{"formula": "V3CAs", "sg": "Pnma", "xc": "r2SCAN", "density [g/cm³]": 6.56, "energy above competing phases [meV/atom]": 23, "cohesive energy [eV/atom]": 5.50, "states at Fermi level [per eV per atom]": 0.64}
{"formula": "sodium palladium sulfide (Na2PdS2)", "sg": "Cmc2_1", "xc": "r2SCAN", "density [g/cm³]": 3.61, "cohesive energy [eV/atom]": 3.43}
{"formula": "rock-salt scandium nitride", "sg": "Fm-3m", "xc": "PBE", "density [g/cm³]": 4.27, "energy above competing phases [meV/atom]": -238, "cohesive energy [eV/atom]": 6.60, "states at Fermi level [per eV per atom]": 0.01, "observed": "density 4.2 g/cm³, cohesive energy 6.7 eV per atom (rock-salt)"}
{"formula": "hafnium tin sulfide (HfSnS3)", "sg": "Pnma", "xc": "r2SCAN+rVV10", "density [g/cm³]": 5.52, "energy above competing phases [meV/atom]": -12, "cohesive energy [eV/atom]": 5.18, "observed": "density 5.578 g/cm³ (orthorhombic, calculated from X-ray cell)"}
{"formula": "rubidium chromium hydride (RbCrH4)", "sg": "R3m", "xc": "r2SCAN", "density [g/cm³]": 2.29, "energy above competing phases [meV/atom]": 38, "cohesive energy [eV/atom]": 2.41}
{"formula": "NiMoO(PO4)", "sg": "C2/c", "xc": "r2SCAN", "density [g/cm³]": 4.81, "energy above competing phases [meV/atom]": 82, "cohesive energy [eV/atom]": 5.39}
{"formula": "niobium molybdenum chloride (NbMoCl6)", "sg": "C2", "xc": "r2SCAN+U+rVV10", "density [g/cm³]": 3.46, "energy above competing phases [meV/atom]": 71}
{"formula": "cubic elpasolite Cs2KYF6", "xc": "r2SCAN+rVV10", "density [g/cm³]": 4.11, "energy above competing phases [meV/atom]": -22}
{"formula": "zircon thorium germanate", "xc": "r2SCAN", "density [g/cm³]": 7.09, "cohesive energy [eV/atom]": 6.55, "observed": "density 7.08 g/cm³ (zircon (β), directly measured density)"}
{"formula": "lithium aluminum rhenium oxide (LiAlRe2O8)", "sg": "Cmmm", "xc": "r2SCAN", "density [g/cm³]": 7.26, "energy above competing phases [meV/atom]": 64, "cohesive energy [eV/atom]": 5.71}
{"formula": "RaBaFeWO6", "sg": "I-4m2", "xc": "r2SCAN", "density [g/cm³]": 8.40, "energy above competing phases [meV/atom]": 26, "cohesive energy [eV/atom]": 5.92}
{"formula": "rubidium tin trichloride", "sg": "R3m", "xc": "r2SCAN", "density [g/cm³]": 1.98, "energy above competing phases [meV/atom]": 67, "cohesive energy [eV/atom]": 3.15}
{"formula": "Chevrel-phase LiMo6Se8", "xc": "PBEsol", "density [g/cm³]": 6.85, "states at Fermi level [per eV per atom]": 0.57}
{"formula": "manganese palladium germanide (Mn5Pd13Ge2)", "sg": "Amm2", "xc": "PBE", "density [g/cm³]": 9.93, "cohesive energy [eV/atom]": 4.10, "states at Fermi level [per eV per atom]": 0.26}
{"formula": "L12 Pt3Ga", "xc": "r2SCAN", "density [g/cm³]": 18.22, "energy above competing phases [meV/atom]": 20, "cohesive energy [eV/atom]": 5.43, "states at Fermi level [per eV per atom]": 0.68}
{"formula": "lanthanum yttrium nitride (LaY4N5)", "sg": "R-3m", "xc": "r2SCAN", "density [g/cm³]": 6.08, "cohesive energy [eV/atom]": 6.28}
{"formula": "lutetium phosphate", "sg": "I4_1/a", "xc": "r2SCAN", "density [g/cm³]": 7.18, "energy above competing phases [meV/atom]": 78, "cohesive energy [eV/atom]": 6.36, "observed": "LuPO4 (I41/amd): density 6.5 g/cm³ (single crystal, Ce-activated)"}
{"formula": "lanthanum tungsten nitride", "sg": "C2/m", "xc": "r2SCAN", "density [g/cm³]": 6.21, "energy above competing phases [meV/atom]": 100, "cohesive energy [eV/atom]": 6.37}
{"formula": "intermetallic Tm2TaOs3", "sg": "P6_3/mmc", "case": "no spin", "xc": "PBE", "density [g/cm³]": 16.20, "states at Fermi level [per eV per atom]": 1.21}
{"formula": "BaCdTe2", "sg": "I-42d", "xc": "r2SCAN+rVV10", "density [g/cm³]": 5.67, "cohesive energy [eV/atom]": 3.34}
{"formula": "TlCr5Te6Se2", "sg": "C2/m", "xc": "PBE", "density [g/cm³]": 6.41, "energy above competing phases [meV/atom]": 15, "cohesive energy [eV/atom]": 3.30, "states at Fermi level [per eV per atom]": 0.24}
{"formula": "C2N2Cl4", "sg": "P2_1/c", "xc": "r2SCAN+rVV10", "density [g/cm³]": 2.09, "energy above competing phases [meV/atom]": 342, "cohesive energy [eV/atom]": 3.65}
{"formula": "gadolinium actinium oxide (GdAcO3)", "sg": "Pnma", "xc": "r2SCAN", "density [g/cm³]": 8.68, "energy above competing phases [meV/atom]": 8, "cohesive energy [eV/atom]": 6.87}
{"formula": "orthorhombic yttrium fluoride", "xc": "r2SCAN", "density [g/cm³]": 5.06, "energy above competing phases [meV/atom]": -1051, "cohesive energy [eV/atom]": 6.18, "observed": "density 5.069 g/cm³, cohesive energy 6.14 eV per atom (heats of formation)"}